Computed values

Hf1 Si1 V1 (#129) / DFT-LDA / electronic DOS in a window of about ±0.2 eV centered on the Fermi energy: 0.457 states/eV per atom
Bi1 O6 Sr2 Zr1 (#14), uniaxial strain ∥ [010]: -0.75% / DFT (PBEsol) / atomic volume: 15 Å³/atom
zinc-blende CdS, uniaxial strain ∥ [110]: +1% / optB88-vdW / hole eff. mass (directional harmonic avg.): 0.274 mₑ / strain energy Es: 0.353 meV atom⁻¹ / uniaxial stress (tension positive): 0.431 GPa; vs experiment: unstrained CdS (wurtzite, zincblende): hole mass 0.8 m_e (300 K)
B1 Ba1 Pt3 (#99) / DFT (PBEsol) / elastic constant C33: 210.3 GPa / elastic constant C44: 42.69 GPa / VRH Poisson's ratio: 0.360 / longitudinal wave speed cL in a polycrystal: 3.879 km/s / speed of sound (shear waves, polycrystal): 1.816 km/s / elastic Debye temperature θD: 236.7 K
NaCaSbCl6 (P312) / DFT (PBEsol) / formation energy per atom: -1.6 eV atom⁻¹
C1 Ge6 Si6 Sn1 (#8) / PET-OMAD-S (machine-learned potential) / formation energy per atom: 0.1 eV atom⁻¹
Au6 Mg1 Pd1 (#139) / TPSS / electronic DOS in a window of about ±0.2 eV centered on the Fermi energy: 0.302 states/eV per atom
Ge1 Mn1 Sc1 (#129) / PBEsol+DMFT / maximum long-time d-shell magnetic moment in the paramagnetic phase: 3.241 μB / largest unscreened (instantaneous) d-shell local moment: 3.469 μB
Ag3 As2 Rb3 (#166), fixed K₃Ag₃As₂ cell / r2SCAN meta-GGA / mean nearest-neighbor separation: 2.897 Å / mean first-shell distance at the Rb site: 3.711 Å
Ba1 O6 Ru1 Sr1 Ti1 (#216), uniaxial strain ∥ [111]: +4.5% / rVV10 / electronic DOS in a window of about ±0.2 eV centered on the Fermi energy: 0.241 states/eV per atom / degree of spin polarisation around EF: -90.96 % / highest spin magnetic moment among all atomic sites: 1.380 μB
B1 La2 Pd4 Pt2 (#139) / r2SCAN meta-GGA / electronic DOS in a window of about ±0.2 eV centered on the Fermi energy: 0.419 states/eV per atom
Pt4 S1 Se9 Ti1 (#156) / GFN1-xTB (tight binding) (remark: doubtful: it relaxed to a cell whose proportions differ from the given one's by over 8%) / atomic volume: 18 Å³/atom